Crystal	Symmetry	Case	Method	Result	expt.
MgCa3Se4	#65	-	HSE06 hybrid DFT	calculated bandgap 3.11 eV	-
Mg3TeSe2	Cmc21	-	an optimally tuned hybrid (PBE-based, with a spin-orbit correction)	calculated direct–fundamental bandgap difference (optimally tuned hybrid functional) 0.00 eV	-
ZnCuAgSiTe4	#82	-	Boltzmann equation in r2SCAN	off-diagonal fraction κOD/κL at 300 K (BTE, r2SCAN) 2.78 %; κL anisotropy (max/min) at 300 K from the r²SCAN phonon BTE 1.22; lowest principal lattice thermal conductivity at 300 K from the phonon Boltzmann equation with r2SCAN force constants 2.46 W m⁻¹ K⁻¹; mean phonon Γ/ω (r2SCAN, 300 K) 1.9 %; κl,avg (300 K, phonon BTE, r2SCAN) 2.83 W m⁻¹ K⁻¹	-
Bi2NiZr6	#189	-	r2SCAN meta-GGA	bulk modulus B0 112 GPa	-
SnIn4Se8	#81	(100) slab	r2SCAN+rVV10	specific surface energy 0.57 J/m²	-
zincblende AlP	#216	-	HSE06 hybrid DFT	calculated smallest direct gap 4.16 eV	smallest direct gap = 3.6 eV (cubic, 4.2 K, at Γ point)
CaSiP2	#122	-	r2SCAN+rVV10	formation energy -0.80 eV per atom	-
Pd12Mn3Ta	#139	(101) slab	r2SCAN meta-GGA	specific surface energy 1.60 J/m²	-